Calculated properties

We ran r2SCAN on polar orthorhombic HfO₂ (space group Pca2_1) with 6.25% of the cations replaced by Al and 3.12% of the anions replaced by H (no applied stress, one SQS realization with cell contents Hf₃₀Al₂O₆₂H₂) and found that its average clamped static dielectric constant is 21.7, its ε_11^S (static, a = long axis) is 18.7, its static dielectric constant along b at fixed strain is 23.7 and its κ along the polar axis c (static, fixed strain) is 22.8.